We ran optB88-vdW//rev-vdW-DF2 on tantalum pentabromide in Pnma, #62 (remark: not checked against measurements) and found that its Gibbs energy of formation, harmonic approximation, 200 °C, Br2 pressure 1 bar, from solid Ta is -0.938 eV atom⁻¹, its Gibbs energy of formation, harmonic approximation, 300 °C, Br2 pressure 1 bar, from solid Ta is -0.875 eV atom⁻¹ and its Gibbs energy of formation, harmonic approximation, 400 °C, Br2 pressure 1 bar, from solid Ta is -0.813 eV atom⁻¹. When trimolybdenum phosphide in I-42m, #121 is calculated with RPBE//rev-vdW-DF2 (remark: not checked against measurements), the harmonic Gibbs free energy of formation at 200 °C from solid Mo and black phosphorus is -0.352 eV atom⁻¹, the harmonic Gibbs free energy of formation at 300 °C from solid Mo and black phosphorus is -0.352 eV atom⁻¹ and the harmonic Gibbs free energy of formation at 400 °C from solid Mo and black phosphorus is -0.353 eV atom⁻¹. When D011 nickel trialuminide is calculated with r²SCAN+rVV10//rev-vdW-DF2 (remark: not checked against measurements), the Gibbs free energy of formation at 200 °C (harmonic approximation) is -0.391 eV atom⁻¹, the Gibbs free energy of formation at 300 °C (harmonic approximation) is -0.388 eV atom⁻¹ and the Gibbs free energy of formation at 400 °C (harmonic approximation) is -0.385 eV atom⁻¹. We ran rev-vdW-DF2 on Hf3P in P42/n, #86 (remark: not checked against measurements) and found that its harmonic Gibbs free energy of formation at 200 °C from solid Hf and black phosphorus is -0.790 eV atom⁻¹, its harmonic Gibbs free energy of formation at 300 °C from solid Hf and black phosphorus is -0.786 eV atom⁻¹ and its harmonic Gibbs free energy of formation at 400 °C from solid Hf and black phosphorus is -0.782 eV atom⁻¹. When A15 Mo3Al is calculated with r²SCAN+rVV10//rev-vdW-DF2 (remark: not checked against measurements), the Gibbs free energy of formation at 200 °C (harmonic approximation) is -0.237 eV atom⁻¹, the Gibbs free energy of formation at 300 °C (harmonic approximation) is -0.233 eV atom⁻¹ and the Gibbs free energy of formation at 400 °C (harmonic approximation) is -0.230 eV atom⁻¹. When γ-Ni31Si12 is calculated with optB88-vdW//rev-vdW-DF2 (remark: not checked against measurements), the Gibbs free energy of formation at 200 °C (harmonic approximation) is -0.430 eV atom⁻¹, the Gibbs free energy of formation at 300 °C (harmonic approximation) is -0.432 eV atom⁻¹ and the Gibbs free energy of formation at 400 °C (harmonic approximation) is -0.434 eV atom⁻¹. When tetragonal pentatungsten trisilicide is calculated with RPBE//rev-vdW-DF2 (remark: not checked against measurements), the Gibbs free energy of formation at 200 °C (harmonic approximation) is -0.158 eV atom⁻¹, the Gibbs free energy of formation at 300 °C (harmonic approximation) is -0.160 eV atom⁻¹ and the Gibbs free energy of formation at 400 °C (harmonic approximation) is -0.162 eV atom⁻¹. We ran r²SCAN+rVV10//rev-vdW-DF2 on Ir4Si5 in P21/m, #11 (remark: not checked against measurements) and found that its Gibbs free energy of formation at 200 °C (harmonic approximation) is -0.704 eV atom⁻¹, its Gibbs free energy of formation at 300 °C (harmonic approximation) is -0.704 eV atom⁻¹ and its Gibbs free energy of formation at 400 °C (harmonic approximation) is -0.704 eV atom⁻¹. When rhodium dioxide in P42/mnm, #136 is calculated with r²SCAN+rVV10//rev-vdW-DF2 (remark: not checked against measurements; open d shells are described poorly without a U), the Gibbs energy of formation, harmonic approximation, 200 °C, O2 pressure 1 bar, from solid Rh is -0.681 eV atom⁻¹, the Gibbs energy of formation, harmonic approximation, 300 °C, O2 pressure 1 bar, from solid Rh is -0.617 eV atom⁻¹ and the Gibbs energy of formation, harmonic approximation, 400 °C, O2 pressure 1 bar, from solid Rh is -0.552 eV atom⁻¹. We ran RPBE//rev-vdW-DF2 on cubic titanium(III) fluoride (remark: not checked against measurements; open d shells are described poorly without a U) and found that its Gibbs energy of formation, harmonic approximation, 200 °C, F2 pressure 1 bar, from solid Ti is -2.943 eV atom⁻¹, its Gibbs energy of formation, harmonic approximation, 300 °C, F2 pressure 1 bar, from solid Ti is -2.883 eV atom⁻¹ and its Gibbs energy of formation, harmonic approximation, 400 °C, F2 pressure 1 bar, from solid Ti is -2.824 eV atom⁻¹. When ScI3 in R-3 is calculated with r²SCAN+rVV10//rev-vdW-DF2 (remark: not checked against measurements; counts from a magnetic state of an element, which rev-vdW-DF2 finds nonmagnetic), the Gibbs energy of formation, harmonic approximation, 200 °C, I2 pressure 1 bar, from solid Sc is -1.441 eV atom⁻¹, the Gibbs energy of formation, harmonic approximation, 300 °C, I2 pressure 1 bar, from solid Sc is -1.383 eV atom⁻¹ and the Gibbs energy of formation, harmonic approximation, 400 °C, I2 pressure 1 bar, from solid Sc is -1.326 eV atom⁻¹. We ran r²SCAN+rVV10//rev-vdW-DF2 on tricobalt boride in Pnma, #62 (remark: not checked against measurements) and found that its Gibbs free energy of formation at 200 °C (harmonic approximation) is -0.149 eV atom⁻¹, its Gibbs free energy of formation at 300 °C (harmonic approximation) is -0.150 eV atom⁻¹ and its Gibbs free energy of formation at 400 °C (harmonic approximation) is -0.151 eV atom⁻¹. We ran r²SCAN+rVV10//rev-vdW-DF2 on Mo3Al8 in C2/m, #12 (remark: not checked against measurements) and found that its Gibbs free energy of formation at 200 °C (harmonic approximation) is -0.335 eV atom⁻¹, its Gibbs free energy of formation at 300 °C (harmonic approximation) is -0.329 eV atom⁻¹ and its Gibbs free energy of formation at 400 °C (harmonic approximation) is -0.323 eV atom⁻¹. We ran r²SCAN+rVV10//rev-vdW-DF2 on Hf5Si3 in P63/mcm (remark: not checked against measurements) and found that its Gibbs free energy of formation at 200 °C (harmonic approximation) is -0.792 eV atom⁻¹, its Gibbs free energy of formation at 300 °C (harmonic approximation) is -0.789 eV atom⁻¹ and its Gibbs free energy of formation at 400 °C (harmonic approximation) is -0.786 eV atom⁻¹. When Magnéli phase V5O9 is calculated with optB88-vdW//rev-vdW-DF2 (remark: not checked against measurements; open d shells are described poorly without a U), the Gibbs energy of formation, harmonic approximation, 200 °C, O2 pressure 1 bar, from solid V is -2.310 eV atom⁻¹, the Gibbs energy of formation, harmonic approximation, 300 °C, O2 pressure 1 bar, from solid V is -2.249 eV atom⁻¹ and the Gibbs energy of formation, harmonic approximation, 400 °C, O2 pressure 1 bar, from solid V is -2.189 eV atom⁻¹. When Cr3Si-type trimolybdenum silicide is calculated with rev-vdW-DF2 (remark: not checked against measurements), the Gibbs free energy of formation at 200 °C (harmonic approximation) is -0.298 eV atom⁻¹, the Gibbs free energy of formation at 300 °C (harmonic approximation) is -0.298 eV atom⁻¹ and the Gibbs free energy of formation at 400 °C (harmonic approximation) is -0.297 eV atom⁻¹. When zirconium monobromide in R-3m, #166 is calculated with optB88-vdW//rev-vdW-DF2 (remark: not checked against measurements; its phonons are doubtful), the Gibbs energy of formation, harmonic approximation, 200 °C, Br2 pressure 1 bar, from solid Zr is -1.010 eV atom⁻¹, the Gibbs energy of formation, harmonic approximation, 300 °C, Br2 pressure 1 bar, from solid Zr is -0.965 eV atom⁻¹ and the Gibbs energy of formation, harmonic approximation, 400 °C, Br2 pressure 1 bar, from solid Zr is -0.921 eV atom⁻¹. When alpha-B2O3 in P3121 is calculated with RPBE//rev-vdW-DF2 (remark: not checked against measurements; has imaginary modes), the harmonic Gibbs free energy of formation at 200 °C from α-boron and O2 gas at 1 bar is -1.924 eV atom⁻¹, the harmonic Gibbs free energy of formation at 300 °C from α-boron and O2 gas at 1 bar is -1.870 eV atom⁻¹ and the harmonic Gibbs free energy of formation at 400 °C from α-boron and O2 gas at 1 bar is -1.816 eV atom⁻¹. We ran RPBE//rev-vdW-DF2 on tetragonal tungsten disilicide (remark: not checked against measurements) and found that its Gibbs free energy of formation at 200 °C (harmonic approximation) is -0.299 eV atom⁻¹, its Gibbs free energy of formation at 300 °C (harmonic approximation) is -0.298 eV atom⁻¹ and its Gibbs free energy of formation at 400 °C (harmonic approximation) is -0.296 eV atom⁻¹. We ran optB88-vdW//rev-vdW-DF2 on karelianite (vanadium trioxide) (remark: not checked against measurements; open d shells are described poorly without a U) and found that its Gibbs energy of formation, harmonic approximation, 200 °C, O2 pressure 1 bar, from solid V is -2.240 eV atom⁻¹, its Gibbs energy of formation, harmonic approximation, 300 °C, O2 pressure 1 bar, from solid V is -2.181 eV atom⁻¹ and its Gibbs energy of formation, harmonic approximation, 400 °C, O2 pressure 1 bar, from solid V is -2.122 eV atom⁻¹. We ran RPBE//rev-vdW-DF2 on tricobalt tetraoxide in Fd-3m, #227 (remark: not checked against measurements; open d shells are described poorly without a U) and found that its Gibbs energy of formation, harmonic approximation, 200 °C, O2 pressure 1 bar, from solid Co is -0.579 eV atom⁻¹, its Gibbs energy of formation, harmonic approximation, 300 °C, O2 pressure 1 bar, from solid Co is -0.523 eV atom⁻¹ and its Gibbs energy of formation, harmonic approximation, 400 °C, O2 pressure 1 bar, from solid Co is -0.467 eV atom⁻¹. When Pd3P in Pnma, #62 is calculated with RPBE//rev-vdW-DF2 (remark: not checked against measurements; counts from a falsely ferromagnetic state of an element), the harmonic Gibbs free energy of formation at 200 °C from solid Pd and black phosphorus is -0.502 eV atom⁻¹, the harmonic Gibbs free energy of formation at 300 °C from solid Pd and black phosphorus is -0.505 eV atom⁻¹ and the harmonic Gibbs free energy of formation at 400 °C from solid Pd and black phosphorus is -0.508 eV atom⁻¹. We ran RPBE//rev-vdW-DF2 on Nb6Zn7 in R-3m, #166 (remark: not checked against measurements) and found that its Gibbs free energy of formation at 200 °C (harmonic approximation) is -0.087 eV atom⁻¹, its Gibbs free energy of formation at 300 °C (harmonic approximation) is -0.079 eV atom⁻¹ and its Gibbs free energy of formation at 400 °C (harmonic approximation) is -0.071 eV atom⁻¹. When nickel dioxide in R-3m, #166 is calculated with optB88-vdW//rev-vdW-DF2 (remark: not checked against measurements), the Gibbs energy of formation, harmonic approximation, 200 °C, O2 pressure 1 bar, from solid Ni is -0.541 eV atom⁻¹, the Gibbs energy of formation, harmonic approximation, 300 °C, O2 pressure 1 bar, from solid Ni is -0.475 eV atom⁻¹ and the Gibbs energy of formation, harmonic approximation, 400 °C, O2 pressure 1 bar, from solid Ni is -0.410 eV atom⁻¹.